CFO on Ir(100) | rev-vdW-DF2 | shortest O–Ir bond length between adsorbate and surface: 2.15 angstrom | shortest C–Ir bond length between adsorbate and surface: 1.97 angstrom | internal O-C bond length of the adsorbate: 1.25 angstrom | internal C-F bond length of the adsorbate: 1.34 angstrom